ferroelectric LiNbO3, Ga dopant on a Nb site, 1 out of 8 / DFT-r2SCAN / energy of substitution: 8.1 eV
Cu5SnAs (No. 123), Ge dopant on an As site, 1 out of 4 / MACE-MPA-0 (machine-learned potential) (remark: doubtful: it relaxed to a cell whose proportions differ from the given one's by over 8%) / energy of substitution: 0.1 eV
CrVO4-type TlPO4, Cd dopant on a Tl site, 1 out of 6 / r2SCAN+D3(BJ)-ATM+SOC (remark: doubtful: it includes the strain energy of another functional's geometry) / energy of substitution: 0.1 eV
Sc8GeAs5 (No. 82), P dopant on an As site (site 1 of 2), 1 out of 10 / DFT-PBEsol / energy of substitution: -0.3 eV